Q: What does a mean-field microkinetic model on RPBE//rev-vdW-DF2 (worse than guessing on published processes) give for thermal AB-cycle ALD of Mo5Si3 (A = MoOCl4, B = SiH3CH3) on Si-terminated Mo5Si3(110) (doses: 10 Pa for 2 s then 100 Pa for 10 s, with 5 s purges) (remark: this model missed its lab check; some by-products' volatility is assumed; saturation is unsure, as dense layers rebuild the surface; no growth of Mo5Si3, with solid C favoured; that may be false, as this functional puts deposition too far uphill)?
A: The net Mo growth per cycle (100 °C) is 0.00 atoms/nm², the net Si growth per cycle (100 °C) is 0.00 atoms/nm², the net Mo growth per cycle (200 °C) is 0.00 atoms/nm², the net Si growth per cycle (200 °C) is 0.00 atoms/nm², the net Mo growth per cycle (300 °C) is 0.00 atoms/nm² and the net Si growth per cycle (300 °C) is 0.00 atoms/nm².

Task: estimate the result of a mean-field microkinetic model on RPBE//rev-vdW-DF2 (worse than guessing on published processes) for thermal ALD of MoSi2 on Mo/Si-terminated tetragonal MoSi2(110) from MoH2Cp2, then SiH4, then H2 (doses: 10 Pa for 2 s then 100 Pa for 10 s then 100 Pa for 10 s, with 5 s purges) (remark: this model missed its lab check; the precursor already loosens a ligand as it lands; the model has no sink for the precursor's carbon, so any that stays limits growth; no growth of MoSi2, with solid SiC favoured; that may be false, as this functional puts deposition too far uphill).
Answer: net Mo growth per cycle (200 °C) 0.00 atoms/nm², net Si growth per cycle (200 °C) 0.00 atoms/nm², net Mo growth per cycle (300 °C) 0.00 atoms/nm², net Si growth per cycle (300 °C) 0.00 atoms/nm², net Mo growth per cycle (400 °C) 0.00 atoms/nm² and net Si growth per cycle (400 °C) 0.00 atoms/nm²